When Ge2TeSe [#6] is calculated with HSE06 with spin-orbit coupling, the HSE06 overall share of conduction-band-edge spins along a single axis is 82 %, the valley splitting Δv of the valence band edge at the HSE06 level is 0.000 meV and the Eg^dir − Eg (HSE06+SOC) is 0.02 eV.